SCAN predicts that ZnMnO3 (space group I4/mcm) has a largest on-site spin moment of 2.559 μB. r2SCAN predicts that LaCa<sub>2</sub>CP (space group P4mm) ((001) plane strained biaxially by -0.75%) has a strain energy E<sub>s</sub> of 0.807 meV/atom and an average in-plane normal stress (+ tensile, − compressive) of -0.653 GPa. PET-OMat-S (machine-learned potential) gives rutile-type iridium oxide ((001) plane strained biaxially by -0.75%) a strain energy E<sub>s</sub> of 1.576 meV/atom and an average in-plane normal stress (+ tensile, − compressive) of -3.140 GPa. PET-OMAD-S (machine-learned potential) predicts that MgZnO2 (space group P3m1) (+3.6% biaxial strain in the (0001) plane) has a cell volume per atom of 12.0 Å³/atom.